V_N + F near the Si3N4/Si(001) interface, distance from interface 1 into the amorphous Si3N4: 3.7 Å by HSE (remark: one site in one model; not checked against measurements) → binding energy (positive if bound) relative to interstitial F 4.5 Å into the amorphous Si3N4 (Fermi level at the VBM of Si) 2.48 eV, binding energy (positive if bound) relative to interstitial F 4.5 Å into the amorphous Si3N4 (Fermi level at mid-gap of Si) 2.08 eV, binding energy (positive if bound) relative to interstitial F 4.5 Å into the amorphous Si3N4 (Fermi level at the CBM of Si) 1.18 eV